Computed values

B2 VRu (Pm-3m, cubic) (spin polarization neglected) was studied in r2SCAN, where its shear elastic modulus equals 86.2 GPa and its Young's modulus E equals 234 GPa.

Within r2SCAN, Cs3Mn3InAsF9 (I-42m, tetragonal) is found to have a shear elastic modulus of 31 GPa and a Young's modulus E of 79 GPa.

Within r2SCAN, zinc aluminum selenide (ZnAl2Se4) (Imma, orthorhombic) is found to have a shear elastic modulus of 38 GPa and a Young's modulus E of 95 GPa.

Ba2LaTi3H3O6 (P4/mmm, tetragonal) was studied in r2SCAN, where its shear elastic modulus equals 73 GPa and its Young's modulus E equals 185 GPa.

Within r2SCAN, tricalcium diphosphide (Ca3P2) (R-3c, rhombohedral) is found to have a shear elastic modulus of 21 GPa and a Young's modulus E of 54 GPa.

Zn3Mn5O8 (I-43m) was studied in r2SCAN+U, where its shear elastic modulus equals 31 GPa and its Young's modulus E equals 85 GPa.

Mn8Ge (I4/mmm, tetragonal) was studied in r2SCAN, where its shear elastic modulus equals 51 GPa and its Young's modulus E equals 126 GPa.

Th2ZrNbSb2 (Immm, orthorhombic) was studied in PBEsol, where its shear elastic modulus equals 40 GPa and its Young's modulus E equals 106 GPa.

CaLa3NiPd11 (Fmm2, orthorhombic) was studied in r2SCAN, where its shear elastic modulus equals 42 GPa and its Young's modulus E equals 113 GPa.

Within r2SCAN, Fe4GaS8 (F-43m, cubic) is found to have a shear elastic modulus of 42 GPa and a Young's modulus E of 105 GPa.

TaOsC (P3) was studied in r2SCAN, where its shear elastic modulus equals 218.8 GPa and its Young's modulus E equals 546 GPa.

Sr10Ni5O19 (Immm, orthorhombic) was studied in r2SCAN, where its shear elastic modulus equals 68 GPa and its Young's modulus E equals 171 GPa.

MgHf2O5 (Cmcm) was studied in r2SCAN, where its shear elastic modulus equals 69 GPa and its Young's modulus E equals 181 GPa.

manganese(III) oxide hydroxide (MnO(OH)) (Cc, monoclinic) was studied in r2SCAN+U, where its shear elastic modulus equals 39 GPa and its Young's modulus E equals 103 GPa.

RbOs(BO3)2 (R-3, rhombohedral) was studied in r2SCAN, where its shear elastic modulus equals 33 GPa and its Young's modulus E equals 84 GPa.

CmSBr (Pmmn, orthorhombic) was studied in r2SCAN+rVV10, where its shear elastic modulus equals 14 GPa and its Young's modulus E equals 35 GPa.

Within r2SCAN, Nb4P3 (I-43d) is found to have a shear elastic modulus of 77 GPa and a Young's modulus E of 205 GPa.

rhodium orthovanadate (RhVO4) (P43, tetragonal) was studied in r2SCAN, where its shear elastic modulus equals 62 GPa and its Young's modulus E equals 163 GPa.

Within r2SCAN, CsCd4Fe5S12 (P1, triclinic) is found to have a shear elastic modulus of 15 GPa and a Young's modulus E of 38 GPa.

Within r2SCAN, Mn3Ir4 (R3, rhombohedral) is found to have a shear elastic modulus of 127 GPa and a Young's modulus E of 318 GPa.

Within r2SCAN+rVV10, MgCN2 (Pnma) is found to have a shear elastic modulus of 56 GPa and a Young's modulus E of 140 GPa.

Within r2SCAN, V2TcCo3Si2 (Pn-3m, cubic) is found to have a shear elastic modulus of 111 GPa and a Young's modulus E of 289 GPa.

CoBe3O (P-4m2, tetragonal) (spin polarization neglected) was studied in r2SCAN, where its shear elastic modulus equals 109 GPa and its Young's modulus E equals 270 GPa.

Within r2SCAN+rVV10, palladium phosphide sulfide (PdPS) (Pbcn, orthorhombic) is found to have a shear elastic modulus of 33 GPa and a Young's modulus E of 85 GPa.